Task: estimate the DFT (r2SCAN) result for CuPdPt2O6 in Cmmm.
Answer: net spin moment 0.00 μB per atom